| formula | functional | remark | thermodynamic energy threshold E$_{thr}$ at 0 K [eV] |
|---|---|---|---|
| TiHF⁻ formation by electron attachment to gas-phase TiH$_{2}$F with loss of a neutral hydrogen atom | r2SCAN-D4//ωB97X-D3(BJ) | not checked against measurements; a ground state's spin is unsure | 1.99 |